At the transition-state theory on ωB97M(2)//PBE0-D3(BJ) level, the gas-phase reaction SrEt2 → SrHEt + C2H4 (remark: not checked against measurements; the saddle lies below the separated products) shows a log10 of the first-order rate coefficient at the high-pressure limit, in s⁻¹, at 200 °C of 3.7, a log10 of the first-order rate coefficient at the high-pressure limit, in s⁻¹, at 300 °C of 5.3 and a log10 of the first-order rate coefficient at the high-pressure limit, in s⁻¹, at 400 °C of 6.5. According to HSE06+rVV10 on r²SCAN+rVV10 geometries, single Mn atom on unsupported 1H-phase WSe2 monolayer with a W vacancy and three of the Se atoms bonded to it also missing, cut from the upper face (remark: not checked against measurements; leaving the opening costs more) has a ΔE‡ for downward passage through the sheet, relative to the landing site on the upper face of 0.05 eV and a ΔE‡ for upward passage through the sheet, relative to the landing site on the lower face of 0.01 eV. According to transition-state theory on r²SCAN+rVV10, the etch step (*Si)2SiCl2 → the surface without it + SiCl2(g) (SiCl2 leaving; once the site has reacted with 1 Cl2) on dimer-reconstructed Si(100)-(2×1) surface with each dimer atom capped by one Cl (1.18 nm² surface cell) (remark: this method missed its lab check on barriers; includes the strain of a crowded layer; the products lie above the transition state) has a log10 of the rate constant for crossing the barrier (in s⁻¹) at 25 °C of -10.1, a log10 of the rate constant for crossing the barrier (in s⁻¹) at 250 °C of 0.4 and a log10 of the rate constant for crossing the barrier (in s⁻¹) at 600 °C of 5.9. At the HSE06 on r²SCAN geometries level, an O atom (bonded to 3 In; 3.98 Å from the defect) at an O vacancy (charge 0; the missing O was bonded to 1 In, 1 Ga and 1 Zn; nearest metals Ga at 1.5 Å, In at 1.9 Å, Zn at 2.2 Å, Ga at 3.3 Å and Ga at 3.4 Å) in amorphous InGaZnO4 of low density (4.75 g/cm³) (remark: such values missed their lab check; a learned potential made the glass; the sign means little, as η is near 1) shows a C_Q(¹⁷O) of 4.03 MHz. At the BEEF-vdW on rescaled rev-vdW-DF2 geometries level, Ga_Si in NiSi2(111) (Si termination, depth 3.0 Å) (remark: the same calculation in rev-vdW-DF2 missed its lab check on pure metals) shows a substitution energy E_sub with GaH3 gas minus 3/2 H2 as the Ga reservoir and solid Si as the Si reservoir of -1.57 eV and an energy of the impurity at this site relative to the same kind of site 4.6 Å deep (negative means more stable here) of -0.01 eV. At the HSE06-D3(BJ)//r²SCAN+rVV10 level, the reaction [C6H5N]H* + HfCl4 → [C6H5N]HfCl3* + HCl at a full inhibitor layer of aniline (bound by aniline → C6H6N* + H*; 1.4 per nm²) on SiO2 (amorphous, dried, strained exposed Si, 1.4 free OH/nm²) (1.45 nm² supercell) (remark: not checked against measurements; from a constrained structure, not a true saddle; one patch of a glass that a learned potential made; the slab has a lower form) shows a transition-state level, with the zero of energy at the separated reactants of 0.31 eV and an activation energy E_a referenced to the adsorbed state of 1.63 eV. According to DFT (r2SCAN), O_i diffusion in Hf in P6_3/mmc, No. 194 (remark: this method missed its lab check on diffusivities) has a migration barrier for 3D diffusion without ZPE correction of 2.23 eV and an E_m (3D diffusion, with ZPE) of 2.22 eV. According to RPBE//rev-vdW-DF2, cyclo[CH(SiI2)CHCHCHCH]* → C5H5* + SiI2* on the Si-terminated PtSi(011) surface (b < a < c) has an E_a from the adsorbed reactant of 1.19 eV. According to DFT (r2SCAN), an O atom (bonded to 3 Ga; 2.72 Å from the defect) at an O vacancy holding one H (charge +1; as H on metal; the missing O was bonded to 2 Ga and 2 Zn; nearest metals Ga at 1.8 Å, Zn at 2.1 Å, Ga at 2.4 Å, Zn at 2.6 Å and Ga at 3.4 Å) in a-GaZnO (Ga:Zn = 2:1) (remark: such values missed their lab check; a learned potential made the glass) has a C_Q(¹⁷O) of 5.74 MHz and a quadrupolar asymmetry parameter η_Q of 0.28. At the r²SCAN+rVV10 level, the reaction C2H3O2* + H2 → AcOH + H* at a full inhibitor layer of acetic acid (bound by AcOH + OH* → C2H3O2* + H2O; 4.5 per nm²) on hydroxylated ZrO2(-111) in the monoclinic phase, with 4.5 bridging OH/nm² (1.33 nm² supercell) shows an interatomic distance across the newly formed H–Zr bond in the relaxed product of 2.01 Å. According to scalar-relativistic MP2, an isolated pair of neutral P and Se atoms (lowest electronic state found, relative to the separate atoms) (remark: not checked against measurements) has a potential energy of interaction with the atoms 0.45 Å apart of 1378.8 eV, a potential energy of interaction with the atoms 0.5 Å apart of 1037.5 eV, a potential energy of interaction with the atoms 0.6 Å apart of 579.5 eV, a potential energy of interaction with the atoms 0.7 Å apart of 336.2 eV, a potential energy of interaction with the atoms 0.8 Å apart of 208.2 eV and a potential energy of interaction with the atoms 0.9 Å apart of 135.4 eV. At the r²SCAN+rVV10 level, the reaction AcOH → OAc* + H* (by O-H scission; AcOH = acetic acid) on bare Cu(111) (0.88 nm² cell) shows a d_TS(O–H) of the bond cleaved in the reaction of 1.51 Å, a lower bound on the imaginary frequency along the reaction coordinate at the transition state of 999 cm^-1 and a ZPE correction to E_TS (reference: separated reactants) of -0.21 eV. According to DFT (r2SCAN), interstitially incorporated Ge in amorphous InGaZnO4 (defect charge +4, E_F at mid-gap, mean over cells (lowest-energy site in each)) (remark: not checked against measurements; a learned potential made the glass) has an E_sol vs. bulk Ge of -3.68 eV and a solution energy relative to a free Ge atom of -7.56 eV. According to transition-state theory on r²SCAN+rVV10, the reaction C2H5O* + H2 → EtOH + H* at a full inhibitor layer of ethanol (bound by EtOH → C2H5O* + ½ H2; 6.7 per nm²) on bare TiN(100) (1.78 nm² cell, gas at 10 Pa) (remark: this method missed its lab check on layers' densities and losses; with estimated vibrations) has a log10 of the pre-exponential factor for the reaction from the adsorbed state in s⁻¹ at 250 °C of 12.1 and a base-10 logarithm of the unimolecular rate constant from the adsorbed state in s⁻¹ at 250 °C of 8.3. According to ωB97M-V/C-PCM//B3LYP-D4, the attack of two HF molecules in water that cleaves the Si–O bond of Si(OSiH3)F2-OSiH3 (a molecular model of SiO2) (extra explicit H2O: 3, etchant: 1 mol/L, preassociated, mechanism: associative) (remark: this method missed its lab check) has a G_rel of the reactant complex (RC) at 25 °C, with the infinitely separated reactants set to zero of 42.7 kJ mol⁻¹, a free energy of the Si–F bond-forming transition state TS1 relative to the isolated reactants at 25 °C of 59.0 kJ mol⁻¹, a G_rel of the 1st intermediate (adduct, T = 25 °C, referenced to separated reactants) of 44.7 kJ mol⁻¹, a Gibbs free energy of the second intermediate (adduct) relative to the separated reactants at 25 °C of 47.8 kJ mol⁻¹, a G(TS3, Si-O breaking) − ΣG(isolated reactants) at 25 °C of 54.4 kJ mol⁻¹ and a ΔG_PC relative to isolated reactants (T = 25 °C) of 25.9 kJ mol⁻¹. At the DFT (LDA) level, wurtzite AlN co-doped with Ga (12.5% of cation sites) and Lu (12.5% of cation sites) (fully relaxed, single Al36Ga6Lu6N48 SQS) (remark: the same calculation in r2SCAN+rVV10 missed its lab check) shows an optical dielectric constant normal to the c-axis of 5.00 and an optical dielectric constant along the c-axis of 5.19. According to r²SCAN-D4//ωB97X-D3(BJ), the gas-phase dissociation BMe(AsH3) → BMe + AsH3 (remark: not checked against measurements; a ground state's spin is unsure) has a ΔE_diss(0 K) of 0.18 eV. At the ωB97X-D3(BJ) level, gaseous TaCl4(NH2) (name: amidotetrachlorotantalum) shows a stockholder (Hirshfeld) charge on Ta of 0.64 e, a least positive Hirshfeld charge at a single Cl center of -0.16 e, a most positive stockholder (Hirshfeld) charge of any Cl atom of -0.13 e and a Hirshfeld charge of the amido ligand of -0.05 e. According to ωB97M-V/SMD//B3LYP-D4, the aqueous cleavage of the Si-O bond of SiF2-O in the ring SiF2O(SiH2O)3 (a cluster model of SiO2) by acid hydrolysis with H3O⁺ (3 further explicit waters, etchant at 1 mol/L, associative path) (remark: this method missed its lab check; the change with temperature is unreliable; probably too high, as the hydronium must stay beside the bond) has a Δ‡G at 80 °C (greatest increase from the reactants or any preceding local minimum) of 93.3 kJ mol⁻¹, a log10 of the Eyring rate constant per bond (s⁻¹) at 80 °C and 1 M etchant of -0.9, a Δ‡G at 160 °C (greatest increase from the reactants or any preceding local minimum) of 112.0 kJ mol⁻¹ and a log10 of the Eyring rate constant per bond (s⁻¹) at 160 °C and 1 M etchant of -0.5. According to harmonic transition-state theory on optB88-vdW//rev-vdW-DF2, the reaction Ru(dmpd)* + O* → Ru* + CH3C(CH2)CHC(CH3)CH2O* on Ru(0001) (dmpd: 2,4-dimethylpentadienyl) (remark: the same calculation in rev-vdW-DF2 missed its lab check on barriers; the saddle is only one stage's, and another may be higher; DFT didn't follow the whole path; the saddle is mainly another motion than the bond's breaking) has a log₁₀(k_1/s⁻¹), forward step, per site with θ = 1 for each adsorbed reactant, T = 200 °C of -13.1, a log₁₀(k_1/s⁻¹), forward step, per site with θ = 1 for each adsorbed reactant, T = 300 °C of -8.7, a log₁₀(k_1/s⁻¹), forward step, per site with θ = 1 for each adsorbed reactant, T = 400 °C of -5.6 and a log10 k_b (s⁻¹ per site, unit coverages) at 300 °C of -0.2. According to DFT (r2SCAN), an O vacancy holding one H in amorphous In-Ga-Zn oxide (In:Ga:Zn = 2:1:3) (remark: a learned potential made the glass; not checked against measurements) has a σ over sites of the H insertion energy per atom, from H2 gas into the vacancy, empty charge state 0, filled charge state +1, E_F = CBM of 0.45 eV and a σ over sites of the H insertion energy per atom, from H2 gas into the vacancy, empty charge state +2, filled charge state +1, E_F = CBM of 0.41 eV. According to r²SCAN-D4//ωB97X-D3(BJ), dissociative electron ionisation of an isolated BClI molecule into BCl⁺, atomic iodine and 2 outgoing electrons (remark: not checked against measurements) has a 0 K thermochemical threshold energy of 11.88 eV. At the optB88-vdW on rev-vdW-DF2 geometries level, an ordered monolayer of the carboxylic acid C9H18O2 (R-COOH → RCOO* + ½ H2, R = octyl) on adsorbate-free Co(0001) surface (grafting density 5.44 molecules/nm², 2 per simulation cell) (remark: not checked against measurements) shows an energy change per molecule on reaction of the gas with the uncoated surface (negative if energy is released) of -1.98 eV. At the r²SCAN+rVV10//rev-vdW-DF2 level, SiBr2I2 adsorbed on Si-terminated hexagonal MoSi2(10-11) (remark: the same calculation in rev-vdW-DF2 missed its lab check on binding energies) shows a G_ads (harmonic), 10 Pa, 200 °C of 0.69 eV, a G_ads (harmonic), 10 Pa, 300 °C of 0.97 eV and a G_ads (harmonic), 10 Pa, 400 °C of 1.24 eV.